Computed values

| Crystal | Symmetry | System | Theory | Remark | Substitution energy E_sub [eV] |
|---|---|---|---|---|---|
| Ga2Zn2MgBa | P-3m1 | Li incorporated on the Zn sublattice (Li_Zn), 1/18 substitution | r2SCAN | - | 0.14 |
| Ag2KRbTe2 | P-3m1 | Co incorporated on the Ag sublattice (Co_Ag), 1/8 substitution | AM05 | doubtful: it includes the strain energy of another functional's geometry | 2.25 |
| GeSi5C2 | P3m1 | S incorporated on the C sublattice (S_C) (next to 4 Si), 1/8 substitution | MACE-MPA-0 (machine-learned potential) | doubtful: the cell, or its vacuum, may be too small for this result | -0.16 |
| Mo3WS6Te2 | P3m1 | Cr incorporated on the Mo sublattice (Cr_Mo) (site 1 of 3), 1/9 substitution | HSE06 | doubtful: it includes the strain energy of another functional's geometry | 2.25 |
| wurtz-stannite GaCd2AgS4 | - | Ni incorporated on the Ga sublattice (Ni_Ga), 1/4 substitution | r2SCAN | - | 2.16 |
| CuNi6Co | P4/mmm | Pd incorporated on the Ni sublattice (Pd_Ni) (next to 4 Co and 8 Ni), 1/24 substitution | r2SCAN | - | 0.35 |
| HgCd4S3Te2 | Cm | Se incorporated on the Te sublattice (Se_Te) (next to 2 Cd and 2 Hg), 1/6 substitution | r2SCAN+SOC | doubtful: it includes the strain energy of another functional's geometry | -0.34 |
| TaSi2 | P3_112 | W incorporated on the Si sublattice (W_Si), 1/18 substitution | SevenNet-l3i5 (machine-learned potential) | - | 1.55 |
| Ni3PtO6 | R3 | Au incorporated on the Ni sublattice (Au_Ni) (site 3 of 3), 1/12 substitution | PBEsol | - | 3.45 |
| Cu3La2Ca | P4/mmm | Sr incorporated on the La sublattice (Sr_La), 1/8 substitution | rMS-RPBEl | doubtful: it includes the strain energy of another functional's geometry | 0.49 |
| Ni9In2Sn | P4/mmm | Pd substituting for Ni (site 1 of 4), 1 in 36 | r2SCAN | - | -0.22 |
| RuO2 | Pa-3 | As incorporated on the O sublattice (As_O), 1/16 substitution | PBEsol | - | 4.46 |
| SnTe3 | P4/mmm | Bi incorporated on the Sn sublattice (Bi_Sn), 1/8 substitution | HSE06 | doubtful: it includes the strain energy of another functional's geometry | 0.31 |
| Pt9YMg2 | P4/mmm | Ca incorporated on the Mg sublattice (Ca_Mg), 1/4 substitution | PET-MAD-S 1.6 (machine-learned potential) | - | 0.04 |
| stannite SnZnCu2S4 | - | Ca incorporated on the Sn sublattice (Ca_Sn), 1/4 substitution | HSE06 | - | -0.42 |
| PdCa3Ba | I4mm | Ni incorporated on the Pd sublattice (Ni_Pd), 1/5 substitution | PET-OMat-S (machine-learned potential) | - | 1.29 |
| Zn5SSe3Te | R3m | Br incorporated on the S sublattice (Br_S), 1/4 substitution | WC | doubtful: it includes the strain energy of another functional's geometry | 1.37 |
| L11 CuAu | - | Cd incorporated on the Au sublattice (Cd_Au), 1/16 substitution | optPBE-vdW | doubtful: it includes the strain energy of another functional's geometry | -0.03 |
| corundum-type In2O3 | - | Sc incorporated on the In sublattice (Sc_In), 1/16 substitution | r2SCAN+D3(BJ)-ATM | - | -4.88 |
| InAsS3 | Pnma | Bi incorporated on the As sublattice (Bi_As), 1/8 substitution | r2SCAN+D4 | - | -1.02 |
| Ta2Bi4O11 | P-1 | Zr incorporated on the Ta sublattice (Zr_Ta) (site 1 of 2), 1/4 substitution | MACE-MPA-0 (machine-learned potential) | - | 0.37 |
| GaSc3O6 | R-3 | Ge incorporated on the Ga sublattice (Ge_Ga) (site 1 of 2), 1/4 substitution | LDA | doubtful: it includes the strain energy of another functional's geometry | 2.42 |
| CuAu3 | C2/m | Hg incorporated on the Au sublattice (Hg_Au) (site 2 of 3), 1/24 substitution | PBEsol | - | 0.23 |
| CuRbC2 | P4_2/mmc | Ge incorporated on the C sublattice (Ge_C), 1/16 substitution | vdW-DF2 | doubtful: it includes the strain energy of another functional's geometry | 2.54 |